Q: What does r²SCAN give for NaAuCl4 (C2/c)?
A: The average nearest-neighbor distance at the 10-coordinate Na site is 3.262 Å.